DFT results

Formula & Symmetry & System & Functional & Remark & Result \\
\hline
CdI2-type SnSe₂ & - & W at the Sn position, 1 out of 9 & r2SCAN+rVV10 & - & lattice constant a 3.832 Å; lattice constant c 6.157 Å; mean distance from the doped site to its 6 nearest neighbours 2.545 Å; change in volume per atom -1.072 % \\
Au₄Cu₂ZrPbTe₈ & Amm2 & - & GAM & doubtful: it includes the strain energy of another functional's geometry & formation energy 0.0 eV per atom \\